Calculated properties

When t-ZrO₂ is calculated with GW (G₀W₀@LDA), the computed band gap is 5.80 eV. As measured, it has a band gap of 5.8 eV (tetragonal). When Ga₃Al₂P₃As₂ (R3m, #160) is calculated with PET-OMAD-S+D3(BJ) (machine-learned potential), the bulk modulus is 79 GPa. We ran DFT-PBE on Be3CdS2Te2 (R3m) and found that its static dielectric constant is 9.8. When ilmenite-type MnNiO3 (R-3) (+3% uniaxial strain along [1-100]) is calculated with PW91 (remark: not the ground state; doubtful), the hole mass (harmonic mean over directions) is 1.703 m_e. We ran DFT-PBE on In₃Ga₃N₄As₂ (P3m1, #156) (+0.5% (101̄0) biaxial strain) and found that its computed band gap is 0.00 eV. We ran DFT-PBEsol on In₂PAs (P4̄m2, #115) (under +4.5% shear between [001] and [100]) and found that its mean distance to the nearest neighbour is 2.565 Å, its shortest distance from As to its first shell of neighbours is 2.603 Å and its longest distance from As to its first shell of neighbours is 2.641 Å. We ran DFT-PBEsol on copper thallium selenide (Cu₂TlSe₂) (I4/mmm, #139) and found that its density of states within about 0.2 eV of the Fermi level is 0.458 states/eV per atom. We ran DFT-PBEsol on GeSnSSe (R3m, #160) (pressure: 4 GPa) and found that its lattice constant a is 3.910 Å, its lattice constant c is 19.34 Å, its density is 5.881 g/cm³, its mean distance to the nearest neighbour is 2.717 Å, its shortest distance from Sn to its first shell of neighbours is 2.757 Å and its longest distance from Sn to its first shell of neighbours is 2.939 Å. When ThCr2Si2-type BaRu₂As₂ (I4/mmm, #139) is calculated with PET-MAD-S 1.6 (machine-learned potential), the volume is 21.5 Å³ per atom. When HfSn₂GeO₈ (Cm, #8) is calculated with DFT-PBE, the formation energy is -1.96 eV per atom. When sodium vanadium oxide (Na₃VO₄) (I4̄2m, #121) is calculated with revPBE, the computed smallest direct gap is 4.151 eV. We ran DFT-PBE on barium calcium titanium oxide (BaCaTi₂O₆) (P4mm, #99) and found that its bulk modulus is 71 GPa.